According to r2SCAN+D3(BJ)-ATM, Vac_Mg (q = 0) (12-fold site) in orthorhombic Mg₂Rh [Cmcm] (36-atom cell) has a density of states within about 0.4 eV of the Fermi level of 0.306 states/eV per atom.
At the r2SCAN meta-GGA level, Au_Ni in orthorhombic La₄Pt₃Ni [Pmm2] (1 in 4) (remark: doubtful: the average over energy may be far from the value at the Fermi level itself, and can even change the other way) shows a density of states within about 0.4 eV of the Fermi level of 0.737 states/eV per atom.
According to r2SCAN meta-GGA, tetragonal La₂PdCu₃As₄ [P4̄m2] has a density of states within about 0.4 eV of the Fermi level of 0.301 states/eV per atom.
At the HSE06 hybrid DFT level, tetragonal La₂Au₄CuGa₃ [P4̄m2] shows a density of states within about 0.4 eV of the Fermi level of 0.452 states/eV per atom.
According to GGA-PBEsol, a neutral Ni-on-Al antisite (12-fold site) in TiNiAl2 [P3m1] (36-atom cell) has a density of states within about 0.4 eV of the Fermi level of 0.681 states/eV per atom.
At the HSE06 hybrid DFT level, cubic Cr₃As [Pm3̄n] shows a density of states within about 0.4 eV of the Fermi level of 0.536 states/eV per atom.
At the r2SCAN+SOC level, Xeᵢ (q = 0) in monoclinic Ca₂Y₃S₆ [C2/m] (33-atom cell) shows a density of states within about 0.4 eV of the Fermi level of 0.228 states/eV per atom.
According to rVV10, Ti_Ta (site 2 of 2) in 4Hb-tantalum diselenide (1 in 12) has a density of states within about 0.4 eV of the Fermi level of 0.556 states/eV per atom and a spin polarisation near the Fermi level of 2.01 %.
At the r2SCAN meta-GGA level, In_Se (q = 0) (next to 2 Cr and 2 In) in orthorhombic CrIn₂Se₄ [Imma] (28-atom cell) shows a density of states within about 0.4 eV of the Fermi level of 0.269 states/eV per atom, a spin polarisation near the Fermi level of 24.23 %, a net spin moment of the cell of 14.65 μB and a largest spin moment on one atom of 3.523 μB.
At the rev-vdW-DF2 level, S_P in hexagonal Nb₄InC₂P [P6̄m2] (1 in 4) shows a density of states within about 0.4 eV of the Fermi level of 0.423 states/eV per atom.
According to GGA-PBEsol, Sb substituting for Mg in MgLa2MoO6 [C2/m] (1 in 4) has a density of states within about 0.4 eV of the Fermi level of 0.297 states/eV per atom, a spin polarisation near the Fermi level of 95.29 %, a net spin moment of the cell of 9 μB and a largest spin moment on one atom of 1.283 μB.
At the DFT-LDA level, tetragonal TiCu₂Ge [P4/mmm] shows a density of states within about 0.4 eV of the Fermi level of 0.574 states/eV per atom.
According to HISS, Ru_Pt (site 1 of 3) in orthorhombic La₂Pt₄CuSi₃ [C222] (1 in 12) has a density of states within about 0.4 eV of the Fermi level of 0.333 states/eV per atom.
At the GGA-PBEsol level, Cr_Ru in cubic ruthenium oxide [Pa3̄] (1 in 8) shows a density of states within about 0.4 eV of the Fermi level of 0.566 states/eV per atom, a spin polarisation near the Fermi level of -2.42 %, a net spin moment of the cell of 1.704 μB and a largest spin moment on one atom of 1.830 μB.
At the r2SCAN+rVV10 level, Cr_Mn in tetragonal MnPtNi₂N [P4/mmm] (1 in 8) shows a density of states within about 0.4 eV of the Fermi level of 0.760 states/eV per atom, a spin polarisation near the Fermi level of -15.61 % and a largest spin moment on one atom of 3.290 μB.
At the r2SCAN+rVV10+SOC level, tetragonal Cu₂ZnAlSe₄ [I4̄2m] shows a density of states within about 0.4 eV of the Fermi level of 0.490 states/eV per atom.